[DFT-LDA] silver lanthanum double tungstate [I-4, #82] (remark: doubtful): hole effective mass (harmonic mean over directions) = 6.022 m₀
[rev-vdW-DF2] KRb2At3 [P-3m1, #164]: hole effective mass (harmonic mean over directions) = 0.904 m₀
[HISS] Na5AsO4Te [P4/nmm, #129] (remark: doubtful): hole effective mass (harmonic mean over directions) = 1.746 m₀
[HSE06 hybrid DFT] ordered W0.5Mo0.5O3 [Pm, #6] (remark: doubtful): hole effective mass (harmonic mean over directions) = 1.624 m₀
[WC] RbSbTe2 [R3m, #160]: hole effective mass (harmonic mean over directions) = 0.966 m₀
[DFT (PBEsol)] Sr6S5Se [C2/m]: hole effective mass (harmonic mean over directions) = 0.492 m₀
[DFT (PBEsol)] ScLu3H4O4Se4 [Cm, #8]: hole effective mass (harmonic mean over directions) = 0.685 m₀, ΔE_mix vs. P21/m LuHOSe and P21/m ScHOSe = 3.316 meV/atom
[MS0] AuCsSe2S [C2/c, #15] (remark: doubtful): hole effective mass (harmonic mean over directions) = 1.058 m₀
[r2SCAN meta-GGA] ordered SrIn0.5Ga1.5S4 [P222, #16]: hole effective mass (harmonic mean over directions) = 0.909 m₀, median optical transition energy = 6.609 eV, ΔE_mix vs. I422 SrIn2S4 and I422 SrGa2S4 = 8.596 meV/atom
[DFT (PBEsol)] Pb3ZnSSe3 [Amm2] (remark: doubtful: the gap is so narrow that the bands may be inverted): hole effective mass (harmonic mean over directions) = 0.190 m₀
[MS0] gold monoiodide [C2/m, #12], two-dimensional (2D) nanosheet, number of layers: 4 (remark: doubtful): hole effective mass (harmonic mean over directions) = 0.251 m₀
[DFT (PBEsol)] HgCdBeS3 [P3m1, #156]: hole effective mass (harmonic mean over directions) = 0.327 m₀, G_VRH = 19.95 GPa, modulus of elasticity (Hill average) = 54.35 GPa, second-order elastic constant C11 = 82.79 GPa, second-order elastic constant C12 = 48.23 GPa
[r2SCAN meta-GGA] CrLaCl3F3 [Fmm2, #42] (remark: doubtful): hole effective mass (harmonic mean over directions) = 3.172 m₀
[DFT-LDA] AsP5 [Cm, #8], two-dimensional (2D) nanosheet, number of layers: 3: hole effective mass (harmonic mean over directions) = 0.298 m₀
[r2SCAN meta-GGA] PbSr3Ge2Se8 [C2, #5]: hole effective mass (harmonic mean over directions) = 0.916 m₀, ΔE_mix vs. Ama2 Sr2GeSe4 and Ama2 Pb2GeSe4 = 1.254 meV/atom
[r2SCAN meta-GGA] Ba4PBiO [I4mm, #107]: hole effective mass (harmonic mean over directions) = 0.321 m₀
[DFT (PBEsol)] MgAg2TiSe4 [I-4]: hole effective mass (harmonic mean over directions) = 0.892 m₀, G_VRH = 9.76 GPa, modulus of elasticity (Hill average) = 27.65 GPa, second-order elastic constant C11 = 66.51 GPa, second-order elastic constant C12 = 50.23 GPa
[r2SCAN+rVV10] orthorhombic SiP2 [Pnma], sheet, 3 layers: hole effective mass (harmonic mean over directions) = 0.880 m₀
[DFT-LDA] Al3GaTe10 [P1]: hole effective mass (harmonic mean over directions) = 0.540 m₀
[r2SCAN+rVV10] zirconium orthogermanate [I41/amd, #141]: hole effective mass (harmonic mean over directions) = 2.514 m₀
[rev-vdW-DF2] Tl2PdCl6 [Fm-3m, #225] (remark: doubtful): hole effective mass (harmonic mean over directions) = 1.829 m₀
[DFT (PBEsol)] CuI2Cl [P21/m, #11]: hole effective mass (harmonic mean over directions) = 1.546 m₀, G_VRH = 10.05 GPa, modulus of elasticity (Hill average) = 25.68 GPa, highest phonon frequency at q = 0 for the cell used in the calculation = 221.1 cm^-1, Voigt-Reuss-Hill Poisson ratio ν_VRH = 0.277, vL (polycrystal) = 2.552 km/s
[PBEsol+D3(BJ)] Rb2GeClBr3 [Immm]: hole effective mass (harmonic mean over directions) = 0.119 m₀, G_VRH = 8.78 GPa, modulus of elasticity (Hill average) = 23.31 GPa, Voigt-Reuss-Hill Poisson ratio ν_VRH = 0.328, vL (polycrystal) = 3.006 km/s, polycrystalline transverse sound velocity = 1.521 km/s
[TASK] BeHgS2 [I-42d]: hole effective mass (harmonic mean over directions) = 0.635 m₀
[r2SCAN meta-GGA] ZrMoO5 [C2/c] (remark: doubtful): hole effective mass (harmonic mean over directions) = 0.621 m₀
[r2SCAN meta-GGA] ordered ZnSn0.5Si0.5N2 [Pmn21, #31]: hole effective mass (harmonic mean over directions) = 1.177 m₀
[DFT (PBEsol)] Tl2MgCl4 [C2/m, #12]: hole effective mass (harmonic mean over directions) = 0.948 m₀, G_VRH = 10.59 GPa, modulus of elasticity (Hill average) = 26.53 GPa, Voigt-Reuss-Hill Poisson ratio ν_VRH = 0.252, vL (polycrystal) = 2.462 km/s
[r2SCAN meta-GGA] IrBaSbO6 [P312, #149]: hole effective mass (harmonic mean over directions) = 1.711 m₀, maximum site-projected spin moment = 0.979 μB
[mBJ] Sc3BiYLaO9 [Cm, #8] (remark: doubtful): hole effective mass (harmonic mean over directions) = 3.106 m₀
[DFT-LDA] IrCdRbCl6 [P312, #149] (remark: doubtful): hole effective mass (harmonic mean over directions) = 2.678 m₀
[DFT (PBEsol)] NiPt2Ti3Ge3 [Imm2, #44] (remark: doubtful): hole effective mass (harmonic mean over directions) = 0.816 m₀
[r2SCAN+SOC] Bi2HgRb2Cs2 [R-3m, #166]: hole effective mass (harmonic mean over directions) = 1.273 m₀